Simulation summary

With DFT-HSE06, we obtain for orthorhombic As1 La1 Te1 (space group Pnma, No. 62) a calculated minimum direct energy gap of 0.46 eV.

Calculations on Y2Ir9B6 (space group R-3m) (spin-orbit: if heavy) with Eliashberg theory (on r2SCAN's linear response, with PBEsol's spin-orbit correction) yield an isotropic Eliashberg T$_c$ of 0.0 K, an anisotropic Eliashberg Tc with the r2SCAN functional (incl. SOC correction, if any) of 0.0 K, a λ$_{ep}$ of 0.24, a r2SCAN logarithmically averaged phonon energy ħω_log, with the spin-orbit coupling correction if any of 18.7 meV, a Sommerfeld coefficient γ (r2SCAN, SOC-corrected where applicable) of 8.58 mJ/(mol K²) and a λ⟨ω²⟩ (r2SCAN, with any SOC correction) of 290 meV².

Calculations on monoclinic Sc1 Te4 Y2 (space group C2/m, No. 12) with DFT-r2SCAN yield a density of 5.51 g/cm3, an energy relative to the most stable decomposition products of 18 meV atom⁻¹, a cohesion energy of 4.64 eV atom⁻¹ and a D(E$_F$) of 0.36 per eV per atom.

With DFT-HSE06, we obtain for monoclinic Ga2 O7 Si2 (space group P2$_1$/c, No. 14) a net magnetic moment μ of 0.00 μB per atom.

Calculations on tetragonal Nb5 W3 (space group P4/mmm, No. 123) with Ziman's formula (on r2SCAN's electron-phonon coupling, with PBEsol's spin-orbit correction) yield a r2SCAN phonon-limited temperature coefficient of resistivity α at 300 K with any correction for spin-orbit coupling of 0.366 % per K.

With DFT-r2SCAN, we obtain for Sr2ZrPt7Ge3 (space group I-4m2) an incompressibility of 133 GPa.

With DFT-r2SCAN, we obtain for bilayer Ruddlesden-Popper Sr$_3$Mo$_2$O$_7$ a maximum on-site magnetic moment of 0.82 μB, a saturation magnetization of 0.00 T, a magnitude of the spin polarisation P at the Fermi energy of 0.00 % and a lowest energy among non-FM spin configurations, referenced to FM of -132 meV per magnetic atom.

With r2SCAN+U+rVV10, we obtain for orthorhombic O7 W1 Y3 (space group Cmcm, No. 63) an incompressibility of 181 GPa.

With DFT-HSE06, we obtain for orthorhombic Ca1 Ge1 Sr1 (space group Pnma, No. 62) a calculated minimum direct energy gap of 0.87 eV, a calculated electronic band gap E$_g$ with SOC included of 0.85 eV, a density of 3.59 g/cm3 and an energy relative to the most stable decomposition products of -31 meV atom⁻¹.

Calculations on Bi6O8S (space group R-3) with DFT-r2SCAN yield a modulus of elasticity in shear of 22 GPa and a modulus of elasticity of 47 GPa.

Calculations on a rhombohedral C1 N1 Na1 O1(11$\bar{2}$0) slab (space group R3m, No. 160) with r2SCAN+rVV10 yield a γ$_{surf}$ of 0.33 J/m2.

Calculations on a monoclinic Ga2 Se5(20$\bar{1}$) slab (space group C2/m, No. 12) with r2SCAN+rVV10 yield an ionization potential (IP) of 5.52 eV.

With strained cells' levels (r2SCAN, without spin-orbit coupling), we obtain for cubic Hg3 Mg1 Te4 (space group P$\bar{4}$3m, No. 215) a deformation potential constant E$_1$ for electrons of 5.1 eV.

With DFT-HSE06, we obtain for monoclinic Mg1 Te3 Zn2 (space group Cc, No. 9) a calculated band gap of 2.59 eV.

Calculations on a rhombohedral Bi2 Sb2 Se3 Te3(10$\bar{1}$7) slab (space group R3m, No. 160) with r2SCAN+rVV10 yield a γ$_{surf}$ of 0.46 J/m2.

Calculations on tetragonal Be1 Cu2 Ge1 Te4 (space group I$\bar{4}$, No. 82) (temperature: 300) with DFT-HSE06 yield a lattice thermal cond. κ$_{latt}$ ∥ c (T = 300 K, HSE06, Boltzmann eq.) of 9.90 W/(m K).

Calculations on a sodalite-type Cd$_4$Al$_6$O$_{12}$Te(211) slab with DFT-r2SCAN yield a γ$_{surf}$ of 1.33 J/m2.

With HSE06 with spin-orbit coupling where it matters, at 300 K, we obtain for monoclinic Cd1 K2 O4 Sn1 (space group C2, No. 5) a hole density-of-states effective mass (HSE06) of 2.84 m_e.

With r2SCAN+rVV10, we obtain for a monoclinic F5 Hg2 Si1(10$\bar{1}$) slab (space group P2$_1$/m, No. 11) (remark: perhaps lowered by a distortion) a γ$_{surf}$ of 0.23 J/m2.

With DFT-r2SCAN, we obtain for the (11-23) surface of In3VO6 (space group R-3) a γ$_{surf}$ of 1.17 J/m2.

With DFT-r2SCAN, we obtain for orthorhombic Au3 Cd2 K1 (space group Cmcm, No. 63) a V/N of 25.0 Å^3/atom.

Calculations on Mg5Ta3N8 (space group R-3m) with DFT-r2SCAN yield a net magnetic moment μ of 0.00 μB per atom.

With r2SCAN+rVV10, we obtain for a tetragonal Ag1 Ga1 S4 Sn1(105) slab (space group I$\bar{4}$, No. 82) a γ$_{surf}$ of 0.57 J/m2.

Calculations on rhombohedral B2 Ca1 O6 Zr1 (space group R$\bar{3}$, No. 148) with DD-r2SCANH with spin-orbit coupling yield a DD-r²SCANH E$_g$(min. direct) − E$_g$(fundamental) of 0.00 eV.

Calculations on tetragonal B2 C2 Ca1 (space group I4/mcm, No. 140) with DFT-r2SCAN yield a calculated band gap of 0.67 eV.

With DFT-r2SCAN, we obtain for orthorhombic Al3 Nd2 Pt4 (space group Cmce, No. 64) (remark: 4f moments left out) a net magnetic moment μ of 0.00 μB per atom.

With r2SCAN+rVV10 with independent particles and HSE06's gap, at 1550 nm, we obtain for orthorhombic Ag1 In1 Se4 Zn2 (space group Pmn2$_1$, No. 31) (gap: HSE06, wavelength: 1550, thickness: 500) a n at 1550 nm (for ħω < direct E$_g$) of 2.61 and a birefringence at 1550 nm (if below the direct band gap) of 0.034.

With DFT-HSE06, we obtain for monoclinic La1 Nb1 O6 Sr2 (space group P2$_1$/c, No. 14) (remark: with a line 93% as strong at 150 cm⁻¹) a HSE06 frequency of the most intense IR mode of 310 cm⁻¹.

Calculations on monoclinic Ge1 S5 Sc6 (space group C2/m, No. 12) with DFT-r2SCAN yield an incompressibility of 99 GPa.

Calculations on NaIrO3 (space group Cmcm) with DFT-r2SCAN yield a density of 7.84 g/cm3, an energy relative to the most stable decomposition products of -7 meV atom⁻¹, a cohesion energy of 4.53 eV atom⁻¹ and a D(E$_F$) of 0.47 per eV per atom.

With DFT-r2SCAN, we obtain for tetragonal Ga1 Ge1 Mn2 (space group I4mm, No. 107) a ΔH$_f$ of -0.11 eV atom⁻¹.

Calculations on trigonal In2 Mg2 Se5 (space group P$\bar{3}$m1, No. 164) (compare: mixture) with RPBE yield a V$_{RPBE}$ of 30.48 Å^3/atom and a RPBE formation energy of -0.818 eV atom⁻¹.